DFT results

compound  system  functional  remark  fluorine-tin distance in the transition-state geometry, for the bond that forms [Å]  phosphorus-oxygen distance in the transition-state geometry, for the bond that forms [Å]  interatomic P-F distance in the activated complex (bond cleaved by the reaction) [Å]  lower bound on the magnitude of the transition-state imaginary frequency [cm⁻¹]
clean SnO2(110) (rutile)  ligand transfer O* + PF5 → O-PF4* + F*, which hands F to a top Sn atom (originally bonded to 5 O), surface area of 1.29 nm² per cell  r²SCAN+rVV10  sensitive to the slab's thickness; the saddle may be that of another motion  1.94  1.67  2.74  46